Calculated properties

TASK predicts that an O vacancy near the interface of nitrided SiO2 on 4H-SiC(11-20) (interface 1, depth 2.6 Å into a-SiO2, 2 silicon neighbors) (remark: one site in one model; shallow levels aren't counted) has a lowest-energy charge state throughout the 4H-SiC gap of 0.00 e.